Computed values

We ran r²SCAN-D4//ωB97X-D3(BJ) on an intermediate of the gas-phase ligand exchange Ti(CH3)2Cp2 + AlCl3 → Ti(CH3)2CpCl + AlCpCl2 (singlet, with both the old and the new bonds) (remark: not checked against measurements) and found that its enthalpy change from the free reactants at 298 K is -16.5 kJ/mol.
We ran ωB97M-V//ωB97X-D3(BJ) on the reactant complex of the gas-phase ligand exchange WH3Cl2 + BH3 → WH4Cl + BH2Cl (doublet) (remark: not checked against measurements; a structure keeps a stray imaginary mode; strong spin-orbit coupling is left out) and found that its enthalpy change from the free reactants at 298 K is -144.1 kJ/mol.
When the reactant complex of the gas-phase ligand exchange Nb(CH3)F4 + Al(CH3)3 → Nb(CH3)2F3 + Al(CH3)2F (singlet) is calculated with r²SCAN-D4//ωB97X-D3(BJ) (remark: not checked against measurements), the enthalpy change from the free reactants at 298 K is -44.8 kJ/mol.
When the initial complex of Mo(CH3)F5 with Al(CH3)3 on the gas-phase ligand-exchange pathway to Mo(CH3)2F4 + Al(CH3)2F (spin-zero state) is calculated with PW6B95-D3(BJ)//ωB97X-D3(BJ) (remark: not checked against measurements), the enthalpy change from the free reactants at 298 K is -45.6 kJ/mol.
We ran PW6B95-D3(BJ)//ωB97X-D3(BJ) on the pre-reaction complex of the gas-phase insertion MoCl5 + SiHCl → Mo(SiHCl2)Cl4 (multiplicity: doublet) (remark: not checked against measurements) and found that its enthalpy change from the free reactants at 298 K is -134.6 kJ/mol.
We ran PBE0-D3(BJ)//ωB97X-D3(BJ) on the reactant complex of the gas-phase abstraction Rh(C2H4)2(acac) + Cl → Rh(CH3C(O)CHC(CH2)O)(C2H4)2 + HCl (doublet; acac: acetylacetonate) (remark: not checked against measurements) and found that its enthalpy change from the free reactants at 298 K is -175.9 kJ/mol.
We ran PW6B95-D3(BJ)//ωB97X-D3(BJ) on the reactant complex of the gas-phase ligand exchange PtF6 + SiH2Cl2 → PtClF5 + SiH2ClF (triplet) (remark: not checked against measurements; strong spin-orbit coupling is left out) and found that its enthalpy change from the free reactants at 298 K is -103.4 kJ/mol.
When the product complex of the gas-phase protolysis Ru(CH2CHCH2)2(cod) + CH3OH → Ru(CH2CHCH2)(CH3O)(cod) + CH3CHCH2 (singlet; cod: 1,5-cyclooctadiene) is calculated with PBE0-D3(BJ)//ωB97X-D3(BJ) (remark: not checked against measurements), the enthalpy change from the free reactants at 298 K is 39.3 kJ/mol.
We ran PW6B95-D3(BJ)//ωB97X-D3(BJ) on the product complex of the gas-phase protolysis RhCp(CO)2 + HBr → RhBr(CO)2 + CpH (spin-zero state) (remark: not checked against measurements) and found that its enthalpy change from the free reactants at 298 K is -31.4 kJ/mol.
We ran PW6B95-D3(BJ)//ωB97X-D3(BJ) on the pre-reaction complex of the gas-phase oxidative addition Mo(CH2CHCHCH2)2 + SiH2Cl2 → Mo(CH2CHCHCH2)2(SiH2Cl)Cl (multiplicity = 3) (remark: not checked against measurements) and found that its enthalpy change from the free reactants at 298 K is -26.6 kJ/mol.
We ran PW6B95-D3(BJ)//ωB97X-D3(BJ) on the initial complex of WBr5 with TiCl4 on the gas-phase ligand-exchange pathway to WBr4Cl + TiBrCl3 (multiplicity: doublet) (remark: not checked against measurements; strong spin-orbit coupling is left out) and found that its enthalpy change from the free reactants at 298 K is -23.7 kJ/mol.
When a ligand-exchange intermediate for InH(CH3)2(g) + BH3(g) → InH2(CH3)(g) + BH2CH3(g) (singlet state, old and new bonds both present) is calculated with r²SCAN-D4//ωB97X-D3(BJ) (remark: not checked against measurements), the enthalpy change from the free reactants at 298 K is -129.0 kJ/mol.
When the reactant complex of the gas-phase abstraction MoH2(EtCp)2 + OH → MoH2(cyclo[C(CH2CH2)CHCHCHCH])(EtCp) + H2O (doublet) is calculated with PW6B95-D3(BJ)//ωB97X-D3(BJ) (remark: not checked against measurements), the enthalpy change from the free reactants at 298 K is -138.8 kJ/mol.
When the pre-reaction complex of the gas-phase silylation ReCl5 + SiHCl3 → Re(SiCl3)Cl4 + HCl (multiplicity = 3) is calculated with ωB97M-V//ωB97X-D3(BJ) (remark: not checked against measurements; strong spin-orbit coupling is left out), the enthalpy change from the free reactants at 298 K is -11.3 kJ/mol.
We ran ωB97M-V//ωB97X-D3(BJ) on the reactant complex of the gas-phase ligand exchange Ru(dmpd)2 + AlCl3 → Ru(dmpd)Cl + Al(dmpd)Cl2 (singlet; dmpd: 2,4-dimethylpentadienyl) (remark: not checked against measurements) and found that its enthalpy change from the free reactants at 298 K is -95.2 kJ/mol.
When the product complex of the gas-phase protolysis TiHBr3 + H2 → TiH2Br2 + HBr (singlet) is calculated with ωB97M-V//ωB97X-D3(BJ) (remark: not checked against measurements), the enthalpy change from the free reactants at 298 K is 147.1 kJ/mol.